DFT results

[HSE06-D3(BJ)//r2SCAN+rVV10] α-quartz SiO2(10-10) with 7.6 vicinal silanols per nm², etch step (*O)SiF3 + HF(g) + NH3(g) → *OH + NH3(g) + SiF4(g) (HF breaking the last Si-O back bond, with NH3 as the proton's relay; once the site has reacted with 2 HF), A_cell = 1.31 nm² (remark: r2SCAN+rVV10 missed its lab check on barriers; a better way to the gas may need less; a higher saddle may lie on the way; a proton is already shared or passed in the adsorbed state): overall activation barrier including desorption (largest uphill energy difference from any state to a later one) = 1.61 eV
[r2SCAN+rVV10] fluorine-passivated β-Ga2O3(010) with 11.6 fluorine atoms per nm², ligand transfer F* + CH3COCl → Cl* + CH3COF, which hands Cl to a top Ga atom (originally bonded to 3 F and 2 O), 1.37 nm² slab cell (remark: this method missed its lab check on barriers; a lower path may exist; a more strongly bound state lies off this path; the barrier may be largely the molecule's release from another site; the ligand ends on another atom; the saddle covers only part of the step; the surface is metastable, as it has a lower form): maximum energy climb along the path through desorption, from any state to a later one = 0.70 eV
[rev-vdW-DF2] F diffusion into the W(100) surface, fluorine coverage 1.2 nm⁻², from the most favorable site on the surface to the most favorable one at most 2.15 Å beneath it (remark: not checked against measurements): ZPE-uncorrected overall barrier = 6.72 eV, zero-point energy (ZPE) contribution to the activation barrier = 0.01 eV, attempt frequency ν0 (T = 300 °C) = 6.9e+11 s⁻¹
[ωB97M-V//r2SCAN+rVV10] fluorinated wz-ZnO(10-10), 11.9 F nm⁻², ligand transfer F* + SiI(CH3)3 → I* + SiF(CH3)3, which hands I to a top Zn atom (originally bonded to 4 F and 1 O), 1.34 nm² slab cell (remark: r2SCAN+rVV10 missed its lab check on barriers; a higher saddle may lie on the way; a more strongly bound state lies off this path; the surface is metastable, as it has a lower form): maximum energy climb along the path through desorption, from any state to a later one = 0.59 eV
[ωB97M-V//r2SCAN+rVV10] hydroxylated Y2O3 (bixbyite) (111), 3.1 bridging OH/nm^2, reaction O-H* + Y(MeCp)3 → O-Y(MeCp)2* + MeCpH (first ligand exchange), in-plane supercell area 1.94 nm² (remark: r2SCAN+rVV10 missed its lab check on barriers; a higher saddle may lie on the way; the path ends above the lowest product, and the step's own rise may be far lower): overall barrier height, largest energy difference between any state and a later, higher one, counting desorption = 1.56 eV
[rev-vdW-DF2//r2SCAN+rVV10] (100)-oriented HfF4 surface, ligand transfer F* + AlCl(CH3)2 → CH3* + AlFCl(CH3), which hands CH3 to a top Hf atom (originally bonded to 6 F; already with 2 CH3 in place of as many F), 1.52 nm² slab cell (remark: r2SCAN+rVV10 missed its lab check on barriers; a lower path may exist; other bonds change too; the barrier may be largely the molecule's release from another site; the product has a lower form): maximum energy climb along the path through desorption, from any state to a later one = 2.90 eV
[RPBE on rescaled rev-vdW-DF2 geometries] H migration toward the Al/Ru-terminated (110) face of RuAl from just beneath it, adsorbed hydrogen at 10.5 atoms per nm² (8 per cell), only the most loosely bound atom below the surface, moving from its most favorable site between 2.15 and 4.3 Å deep to the most favorable one at most 2.15 Å deep (remark: not checked against measurements): ZPE-uncorrected overall barrier = 0.20 eV
[rev-vdW-DF2] out-diffusion of hydrogen at the (111) face of molybdenum, H coverage 15.5 atoms/nm² (8 per cell), most weakly bound atom moving from its most stable subsurface site (depth ≤ 2.15 Å) to its most stable surface site, the rest staying adsorbed (remark: not checked against measurements; a lower route may have been missed): ZPE-uncorrected overall barrier = 0.16 eV
[rev-vdW-DF2] outward diffusion of F at the Si-terminated C49-TiSi2(021) surface, axes a < c < b, 1.2 F atoms/nm², from its most stable site 2.37 to 4.73 Å deep to that up to 2.37 Å deep (remark: not checked against measurements; the real surface would probably be partly covered by its own adatoms; metastable, as a structure with a displaced host atom lies lower; a lower route may have been missed): ZPE-uncorrected overall barrier = 0.02 eV, zero-point energy (ZPE) contribution to the activation barrier = -0.02 eV, attempt frequency ν0 (T = 300 °C) = 5.8e+12 s⁻¹